HfSiO4 (hafnium silicate) [I4_1/amd, no. 141], titanium–aluminum complex (Ti(Hf)–Al(Si)), charge +1, spin 1, about C1 symmetry, nucleus: O with 1 Si at 1.65 Å, 1 Hf at 2.18 Å and 1 Ti at 2.29 Å, 4.03 Å from the atom with the most spin / hybrid DFT (HSE06) / isotropic hyperfine parameter a for ¹⁷O: -33.3 MHz / ¹⁷O dipolar hyperfine coupling T (A∥ = a_iso + 2T): -26.7 MHz / net spin within the atom's Voronoi cell: 0.323 electrons / local s-channel spin population (PAW-sphere projection): 0.010 electrons / p-projected spin magnetization within the atom's PAW sphere: 0.279 electrons
Mg_i in amorphous Ni60Nb40, inserted into the largest voids, then relaxed, average over sites / PBEsol on r²SCAN geometries (remark: the same calculation in r2SCAN missed its lab check; a learned potential made the glass; other atoms move most in some hops; single hops understate the barrier to diffusion) / lowest barrier for a single hop: 1.63 eV
germanium-I, hydrogen–vacancy complex (H(i)–V(Ge)), at the measured lattice, charge -2, spin 1/2, about Cs symmetry, nucleus: Ge with 4 Ge at 2.45 to 2.49 Å, 4.31 Å from the atom with the most spin, mean of 2 alike / PBEsol on HSE06 geometries (remark: probably depends on the cell's size; sensitive to the k-mesh; the isotropic part lacks core polarization) / ⁷³Ge Fermi contact hyperfine interaction: -6.74 MHz / ⁷³Ge dipolar hyperfine constant T (A∥ = a_iso + 2T): -1.76 MHz
diffusion of subsurface N toward the Rh(100) surface, most weakly bound atom of a 5.2 atoms/nm² N adlayer (3 per cell), the rest remaining adsorbed, from its most stable site at a depth of 2.15–4.3 Å to its most stable subsurface site within 2.15 Å of the surface / RPBE + harmonic transition-state theory on rescaled rev-vdW-DF2 geometries and vibrations (remark: not checked against measurements) / log10 k (k in s⁻¹) at 200 °C: 1.6 / log10 k (k in s⁻¹) at 300 °C: 3.6 / log10 k (k in s⁻¹) at 400 °C: 5.0
aqueous oxidation of the Si-Si bond of SiF3-SiH2PH2 (a cluster model of phosphorus-doped silicon) by HO2⁻, stepwise oxidative pathway, 1 M etchant, 3 added explicit waters / ωB97M-V/SMD//B3LYP-D4 (remark: this method missed its lab check; no saddle was found, so a constrained structure stands in for it) / Gibbs free energy of the first transition state (Si-O bond formation) relative to the separated reactants at 25 °C: 17.9 kJ/mol
F/a-HfO2 at 6.7 F atoms nm⁻², C atom (bonded to 3 C and Ru; one of 2 alike) of intact adsorbed Ru(EtCp)2, adsorbed at an areal density of 0.84/nm² / HSE06 ΔSCF on r²SCAN+rVV10 geometries (remark: not checked against measurements; one small patch, and a learned potential made the glass; the surface is metastable, as it has a lower form) / core-level C 1s binding-energy shift (relative to C bonded to 3 C and Ru in gaseous Ru(EtCp)2): 0.26 eV
gaseous WCl5(NiPr2), name: pentachloro(diisopropylamido)tungsten / ωB97X-D3(BJ) / zero-point energy correction: 5.594 eV
adsorbate-free W(110), Si atom (in SiH; bonded to H, and to 3 W of the surface) of the adsorbed product of the step SiH3(NiPr2) → SiH3* + NiPr2*, adsorbed at an areal density of 0.88/nm² / PBEsol ΔSCF on r²SCAN+rVV10 geometries (remark: its lab check passed, but had no case like this; the product may have lower forms) / Si 2p3/2 core-level binding energy relative to EF (calibrated against one experimental peak): 99.83 eV